With DFT-r2SCAN, we obtain for an O atom (bonded to 1 Ga and 2 Zn; 2.89 Å from the defect) at an O vacancy (charge 0; the missing O was bonded to 1 Ga and 2 Zn; nearest metals Ga at 1.5 Å, Zn at 1.7 Å, Zn at 1.9 Å, Ga at 2.7 Å and Ga at 2.7 Å) in non-crystalline InGaZnO4 formed by cooling at 270 kelvin per picosecond (remark: not checked against measurements; a learned potential made the glass; includes a lasting rearrangement of the glass; with the core hole its sign may differ) an initial-state O 1s core-level shift (CLS) from the mean O binding energy in the defect-free film of -0.66 eV and an initial-state oxygen 1s core-electron binding energy minus that of the same atom without the defect of 0.07 eV.